Relaxed structures from a DFT study of the aqueous cleavage of the Si-O bond of Si(CH3)(OH)2-OSi(OH)3 (a cluster model of a low-k organosilicate) by F⁻ with NH4⁺; 3 further explicit waters, its parts already together

They can include metastable forms and fragments. Learned potentials proposed many of the starting structures.

The reactants' complex (1 C, 1 F, 18 H, 1 N, 9 O and 2 Si atoms, singlet), relaxed in B3LYP-D4 in a continuum of water:
32
pbc="F F F"
C -1.796 -3.194 -0.749
Si -0.914 -1.758 -0.013
O -0.992 -1.831 1.622
O 0.661 -1.766 -0.521
O -1.615 -0.364 -0.528
Si -1.605 1.193 -0.977
O -2.868 1.328 -2.017
O -0.174 1.568 -1.691
O -1.847 2.219 0.254
F -0.09 2.425 2.073
N 1.843 2.184 0.259
O 2.382 -0.509 1.138
O 0.423 0.071 2.927
O 1.109 -0.451 -2.894
H -1.372 -4.145 -0.391
H -2.866 -3.17 -0.487
H -1.712 -3.171 -1.848
H -0.525 -1.133 2.152
H 1.345 -1.346 0.067
H -3.056 2.201 -2.393
H 0.269 0.863 -2.239
H -1.162 2.305 0.99
H 2.297 1.278 0.478
H 1.274 2.074 -0.601
H 2.544 2.92 0.14
H 1.175 2.41 1.044
H 1.8 -0.355 1.925
H 3.164 -0.98 1.464
H 0.479 0.057 3.893
H 0.191 1.013 2.662
H 0.642 -0.887 -3.623
H 0.997 -1.049 -2.116

The products' complex (1 C, 1 F, 18 H, 1 N, 9 O and 2 Si atoms, singlet), relaxed in B3LYP-D4 in a continuum of water:
32
pbc="F F F"
C -1.345 -0.812 -3.082
Si -1.305 0.635 -1.932
O -2.125 0.184 -0.562
O 0.142 1.234 -1.64
O 0.827 1.715 0.766
Si 1.73 0.631 1.581
O 1.675 -0.832 0.829
O 1.252 0.551 3.139
O 3.305 1.075 1.688
F -2.243 1.804 -2.609
N 2.19 -0.412 -2.003
O -1.84 1.772 1.619
O -0.873 -1.787 0.857
O -1.278 -0.473 3.235
H -0.885 -0.555 -4.05
H -0.78 -1.654 -2.652
H -2.376 -1.151 -3.268
H -2.107 0.806 0.217
H 0.56 1.529 -0.215
H 0.784 -1.264 0.777
H 0.347 0.187 3.302
H 3.757 1.376 0.886
H 1.371 0.29 -1.964
H 2.014 -1.138 -2.704
H 3.071 0.062 -2.225
H 2.25 -0.837 -1.062
H -0.89 1.92 1.415
H -1.816 1.072 2.306
H -1.109 -2.69 0.596
H -1.395 -1.181 0.273
H -1.241 -1.122 2.493
H -1.669 -0.936 3.991

An intermediate (1 C, 1 F, 18 H, 1 N, 9 O and 2 Si atoms, singlet), relaxed in B3LYP-D4 in a continuum of water:
32
pbc="F F F"
C -0.795 -1.616 -2.912
Si 0.325 -1.406 -1.423
O -0.241 -1.834 0.143
O 1.947 -0.908 -1.59
O -0.15 0.238 -1.151
Si -0.587 1.649 -0.575
O 0.691 2.5 0.01
O -1.333 2.596 -1.706
O -1.704 1.525 0.631
F 0.921 -3.091 -1.552
N -0.386 1.492 3.113
O 2.78 0.785 0.32
O -2.675 -0.945 0.911
O 1.21 -0.571 2.184
H -0.702 -2.589 -3.416
H -0.593 -0.818 -3.645
H -1.843 -1.489 -2.594
H -0.115 -2.778 0.321
H 2.545 -1.658 -1.726
H 1.513 1.973 0.166
H -0.8 2.883 -2.462
H -2.163 0.644 0.717
H 0.258 0.695 2.859
H -0.994 1.666 2.282
H -0.959 1.243 3.926
H 0.16 2.332 3.33
H 3.719 1.01 0.256
H 2.581 0.167 -0.435
H -3.33 -1.207 0.246
H -1.823 -1.359 0.616
H 0.657 -1.026 1.508
H 1.887 -0.101 1.649
